First-principles data

monoclinic Ag$_{3}$Se$_{2}$ (C2/m); r²SCAN; nearest neighbours (Ag–Se): 2.65 Å